Compound  Symmetry  System  Theory  Remark  Result
surface-bound CH3O on the Si-terminated (112) plane of tetragonal-phase WSi2  -  cell cross-section 1.24 nm^2  rev-vdW-DF2  the surface itself rearranges  work function (8.0 per nm²) 3.52 eV; mean Bader charge per adsorbate (8.0 per nm²) -0.82 e; work function (9.6 per nm²) 3.22 eV; mean Bader charge per adsorbate (9.6 per nm²) -0.82 e
phosphosilicate glass with one P to eight Si (modelled as Si32P4O74)  -  reaction Si-O + NH3 → Si-NH2 + H-O of one molecule with one Si-O bond, at one 1.63 Å bond picked for a low transition state and for a low product, with the attacked Si bonded to 4 O, and the leaving O to 1 P and 1 Si at an angle of 155° to the bond  PBE0-D3(BJ) on r²SCAN+rVV10 geometries  barely checked against measurements; the glass is a bond-switching model; probably about 0.2 eV too low, to judge by coupled cluster on molecules; a higher saddle may lie on the way  transition-state energy (relative to the free gas and the empty glass) 0.35 eV; activation barrier (from the molecule's lowest state beside the bond) 1.07 eV
B2 TiRu  Pm-3m  r2SCAN structure  PBEsol  -  ballistic conductance per area (across the (001) plane) 0.495 ×10¹⁵ S/m²; ballistic conductance per area (across the (110) plane) 0.489 ×10¹⁵ S/m²; ballistic conductance per area (across the (111) plane) 0.493 ×10¹⁵ S/m²
oxygen interstitial (O_i) in amorphous In-Ga oxide with In:Ga = 1:2  -  site that forms a peroxide in charge state 0, with O–Ga bond lengths of 1.88 and 2.12 Å for one O and 2.00 and 2.01 Å for the other, EF at the CBM, referenced to ½O2  DD-PBE0  a learned potential made the glass; not checked against measurements, and a related check on crystals missed; one site in one model  formation energy (charge 0) 1.07 eV
AlN(0001) with 0.75 ML NH2 and 0.25 ML NH3 together capping every top Al atom  -  Ga atom (bonded to 3 C, and to N of the surface) of intact adsorbed GaMe3, adsorbate coverage of 1.00 per nm²  r²SCAN+rVV10  the slab has an unscreened polarization field  shortest bond length Ga-C 1.98 Å; longest bond length Ga-C 1.99 Å; bond length Ga-N (to the surface) 2.31 Å; height above the adsorbate-free surface's top heavy atom 2.4 Å
Si(CH3)3(OCH(CH2N(CH3)2)(CH3)) adsorbed on Ni(111)  -  -  detailed balance with unit sticking on optB88-vdW//rev-vdW-DF2  the same calculation in rev-vdW-DF2 missed its lab check on binding energies  log10 of the desorption rate constant in s⁻¹ (200 °C) 2.1; log10 of the desorption rate constant in s⁻¹ (300 °C) 5.1; log10 of the desorption rate constant in s⁻¹ (400 °C) 7.1
the gas-phase dissociation Hdmpd⁺ → CH3CCHC(CH2)CH3 + CH3⁺  -  parent molecule: 2,4-dimethyl-1,3-pentadiene  ωB97M-V//ωB97X-D3(BJ)  not checked against measurements  dissociation energy at 0 K 6.02 eV
(0001) surface of cobalt with every fcc hollow occupied by one hydrogen atom  -  -  RPBE ΔSCF on r²SCAN+rVV10 geometries  its calibration, in a metal, may not carry over  core-level Co 2p3/2 binding energy (interior line, in the bulk, from the Fermi level, calibrated to one measured line) 778.29 eV